Computed values

A thin (101)-oriented layer of AuTa (about 12 Å thick ({111} on the underlying cubic axes)) was studied in DFT-HSE06, where its work function equals 4.70 eV.

an Al<sub>6</sub>MnSi<sub>2</sub>(10-10) slab in P-62m, No. 189 (5.9 Å film) was studied in BEEF-vdW, where its work function equals 4.33 eV.

Within r2SCAN+SOC, a Co<sub>2</sub>Fe<sub>3</sub>(001) slab in I4/mmm, No. 139 (7.0 Å film) (remark: doubtful: it includes the strain energy of another functional's geometry) is found to have an E<sub>surf</sub> of 2.77 J/m².

Within HSE03, a thin (110)-oriented layer of Au<sub>2</sub>MnMg (about 9 Å thick, with Al for the outermost Mg) is found to have a work function of 4.48 eV.

A sheet of As2Se3 in P-3m1 (2 layers) was studied in GLLB-SC, where its average electron effective mass equals 0.11 m_0.

Within DFT (LDA), the (110) surface of TiVCrMn in F-43m (8.2 Å film) is found to have a D(E) averaged from about 0.2 eV below to about 0.2 eV above E<sub>F</sub> of 1.326 states/eV per atom.

Neutral platinum on the zirconium site in Pt<sub>6</sub>VZr in P4/mmm, No. 123 (32-atom cell) was studied in DFT-r2SCAN, where its D(E) averaged from about 0.4 eV below to about 0.4 eV above E<sub>F</sub> equals 0.751 states/eV per atom, its spin polarization near the Fermi level equals 26.95 %, its net spin magnetisation per cell equals 4.862 μB and its maximum local spin moment equals 1.773 μB.

A neutral chromium monovacancy in C15 Cr<sub>2</sub>Zr in Fd-3m, No. 227 (24-atom cell) was studied in DFT-PBEsol, where its D(E) averaged from about 0.4 eV below to about 0.4 eV above E<sub>F</sub> equals 1.116 states/eV per atom.

Within DFT-r2SCAN, a neutral Sn vacancy in SrRhSn in P4/nmm (24-atom cell) is found to have a D(E) averaged from about 0.4 eV below to about 0.4 eV above E<sub>F</sub> of 0.690 states/eV per atom.

Within DFT-PBEsol, RhPd3As8 in R-3 is found to have a calculated bandgap energy of 0.00 eV.

Within DFT-PBEsol, an AlAg<sub>2</sub>Ba(10-10) slab in P6<sub>3</sub>/mmc, No. 194 (7.9 Å film) is found to have an E<sub>surf</sub> of 0.95 J/m².

Zn<sub>3</sub>AuPd<sub>5</sub>Mg<sub>3</sub> in Imm2, No. 44 was studied in DFT-r2SCAN, where its polycrystalline transverse sound velocity equals 2.349 km/s and its Θ<sub>D</sub> (elastic) equals 318.1 K.